| Compound | Space group | Case | Method | Surface energy [J/m2] |
|---|---|---|---|---|
| TaWCo₆ | P6̄m2 | (202̄1) face, without spin polarization | DFT (PBEsol) | 3.42 |
| ZrNi₃Be₂ | Cmmm | (130) face, without spin polarization | DFT-LDA | 2.62 |